Compound; Case; Method; Remark; Formation energy relative to CH4(g), H2O(g) and H2(g) [eV]; Adsorption energy penalty vs. the clean surface (positive = weaker binding) [eV]
CH2OH on CO/Ru(10-15) at a precoverage of 8.9 CO/nm²; 1.35 nm² cell; RPBE//rev-vdW-DF2; "the same calculation in rev-vdW-DF2 missed its lab check on clean surfaces; the search may have missed a lower arrangement of the layer"; 2.46; 1.31